First-principles data

[optB88-vdW on rev-vdW-DF2 geometries] bare Pt(111), ordered monolayer of the thiol C7H8S (R-SH → RS* + ½ H2, R = benzyl) (remark: not checked against measurements; a small difference, which magnifies errors): incremental reaction energy per added molecule (3.75 → 4.28 nm⁻², negative if exothermic) = -1.5 eV, incremental reaction energy per added molecule (4.28 → 5.00 nm⁻², negative if exothermic) = -1.7 eV
[HSE] α-quartz SiO₂ (space group P3₂21), Pb atom occupying a Si lattice site (PbSi), charge -1, spin 1/2, about C1 symmetry, nucleus: O with 2 Si at 1.59 to 1.60 Å, 4.52 Å from the atom with the most spin: ¹⁷O Fermi contact term = -8.59 MHz, electron–nuclear dipolar coupling constant T for ¹⁷O (A∥ = A_iso + 2T) = -1.54 MHz, ¹⁷O NQCC = -5.17 MHz, nuclear quadrupole coupling asymmetry η = 0.25, N↑ − N↓ in the atom's Voronoi cell = 0.009 electrons, net s-electron spin within the atom's projector augmented-wave sphere = 0.001 electrons
[GGA-PBEsol] β-Si₃N₄(0001) functionalized with NH₂ at 6.0/nm² and NH at 6.0/nm², band of the symmetric Hf-N stretch of NH2 bonded to Hf (one mode per cell) at the reacting site after the step N-Hf(NH2)(NEtMe)2* + NH3 → N-Hf(NH2)2(NEtMe)* + HNEtMe (earlier: Hf(NEtMe)4 binds at N-H and loses NEtMe as HNEtMe, then NH3 replaces the grafted group's NEtMe with NH2, releasing HNEtMe), A_cell = 1.5 nm² (remark: the product may have lower forms): ⟨d⟩ of the stretching bonds = 2.049 Å
[harmonic transition-state theory on rev-vdW-DF2] dissociation of adsorbed RuH₂(PF₃)₄ into adsorbed RuH(PF₃)₄ and H on CO-precovered Ru(0001) (5.7 CO per nm²), lateral cell area: 1.59 nm² (remark: this method missed its lab check on clean surfaces' barriers; it may split as it lands; may be too fast, as any rise to the separated fragments isn't counted): log10 of the rate constant of the forward reaction in s⁻¹ at 200 °C = 11.7, log10 of the rate constant of the forward reaction in s⁻¹ at 300 °C = 11.9, log10 of the rate constant of the forward reaction in s⁻¹ at 400 °C = 12.1
[DD-r2SCAN + one-dimensional multiphonon theory with HSE06 coupling] B4 ZnO, complex formed by the Zn vacancy and a Cu atom occupying a Zn lattice site (VZn–CuZn), total magnetic moment 2 μB for q = -1 and 1 μB for q = -2, metastable configuration at q = -1 (remark: the carrier changes its orbital on the way; from an extrapolated curve; such values missed their lab check badly, and real capture can be far faster): direct multiphonon hole capture cross-section at 300 K, charge state -2 = 4.5e-16 cm²
[RPBE] isolated Ta adatom on Au(111) under 1.5% biaxial compressive strain (remark: the same calculation in r2SCAN+rVV10 missed its lab check on metal adatoms; a lower site may have been missed; the adatom is metastable, as it's lower once it enters or rearranges the surface): adatom adsorption energy, E_ads = E(slab+atom) − E(slab) − E(atom) = -3.703 eV
[RPBE + harmonic transition-state theory on rescaled r2SCAN geometries and vibrations] Ti5Si3 (space group P63/mcm), N migration by the interstitial mechanism, in the fastest direction, along [001], under 1 bar each of NH3 and H2, as if the solution stayed dilute and no compound formed (remark: not checked against measurements; beyond the dilute limit, so only a formal value): log₁₀[Φ/(atoms m⁻¹ s⁻¹)] at 100 °C = 20.2, log₁₀[Φ/(atoms m⁻¹ s⁻¹)] at 400 °C = 21.5, log₁₀[Φ/(atoms m⁻¹ s⁻¹)] at 800 °C = 22.3
[LAK on r2SCAN geometries] amorphous In-Ga-Zn oxide (In:Ga:Zn = 10:1:1), In atom (bonded to 5 O; to 6 O without the defect; 3.04 Å from the defect) at interstitial H (charge -1; as a hydroxyl; nearest metals Ga at 2.7 Å, Zn at 2.7 Å, In at 2.8 Å, In at 3.0 Å and In at 3.2 Å) (remark: such values missed their lab check, which had only other elements; a learned potential made the glass; it may ionize in a larger cell; metals trap two of the electrons, and in HSE06 such forms are almost never as stable as charge +1; includes a lasting rearrangement of the glass; the sign means little, as η is near 1): ¹¹⁵In quadrupolar coupling constant C_Q = 180 MHz
[r2SCAN on r2SCAN+rVV10 geometries] amorphous SiOCN with 11 at.% H (Si₄₀O₄₀N₁₈C₁₀H₁₄ model), reaction Si-O + CH3OH → Si-OCH3 + H-O of one molecule with one Si-O bond, single typical site: bond length 1.64 Å, Si under attack with 2 O and 2 C neighbors, departing O with 2 Si neighbors and a bond angle of 120° (remark: not checked against measurements; the glass is a bond-switching model): ΔE(free molecule + empty glass → pre-reaction complex) = -0.41 eV
[rev-vdW-DF2] SiHCl₃ adsorbed at 13.4 Si nm⁻² precoverage on the Ni-terminated δ-Ni₂Si(100) surface (axes b<a<c), lateral cell area: 1.05 nm² (remark: this method missed its lab check on clean surfaces; an adsorbed state may be short-lived; it may split as it lands; it binds differently on the clean surface): change in E_ads with respect to the pristine surface (positive = less strongly bound) = 1.09 eV
[r2SCAN molecular dynamics] reconstructed clean monoclinic HfO₂(001) after O → 2 F replacement at a density of 2.8 per nm², recoil ejection of HfF from the surface, Hf at z_top − 1.21 Å (z_top = highest atom), HfF kicked as one unit along the outward normal with its shared ligands, bonded to the surface via 4 Hf-O, 1 Hf-F and 1 F-Hf, A = 1.06 nm², T = 0 K (remark: not checked against measurements): estimated final outward KE of escaped HfF₂O following a recoil of 21.16 eV = 1.78 eV, estimated final outward KE of escaped HfF₂O following a recoil of 22.16 eV = 5.22 eV, estimated final outward KE of escaped HfF₂O following a recoil of 28.61 eV = 13.00 eV
[binary-encounter-Bethe (BEB) theory on G0W0 levels//ωB97X-D3(BJ)] gaseous Me2O, name: dimethyl ether (remark: this method missed its lab check): maximum of the total ionization cross section σ_ion(E) for electron collisions = 7.85 Å²